Computed values

Compound  System  Method  Minimum Hirshfeld charge on a single Nb atom [e]  Maximum Hirshfeld partial charge among the Nb atoms [e]  Minimum Hirshfeld charge on a single F atom [e]  Maximum Hirshfeld partial charge among the F atoms [e]  Hirshfeld spin on each Nb  Lowest Hirshfeld spin population on a single F atom
gaseous [(NbF5)2]⁺  doublet, cation of: niobium pentafluoride dimer  ωB97X-D3(BJ)  1.17  1.18  -0.20  0.12  0.00  0.00